First-principles data

According to r²SCAN+rVV10, CdSnTe2 in P3m1 has a calculated band gap of 0.27 eV.